First-principles data

We ran HSE06 on the (1 0 2) face of ErBi$_2$O$_4$Br (space group P4/mmm) (outermost layer O, subsurface O and Bi, from the bulk band edges) (remark: 4f levels left out) and found that its ionization energy is 6.3 eV.

When the (11-2) surface of BaPt(PO4)2 (space group C2/m) (ending in O over O and O, from the bulk band edges) is calculated with r²SCAN, the ionization energy is 7.0 eV.